{"compound": "rock-salt zirconium monosulfide", "space_group": "Fm-3m", "method": "PBEsol", "avg. Fermi velocity vF [10⁵ m/s]": 7.997, "G_Hill [GPa]": 55.88, "polycrystalline Young's modulus (Hill) [GPa]": 149.0, "relative energy E_rel (reference: P4/nmm structure) [meV atom⁻¹]": 81.51, "polycrystalline Poisson's ratio ν (Hill average)": 0.333, "longitudinal acoustic velocity (polycrystalline average) [km s⁻¹]": 6.136}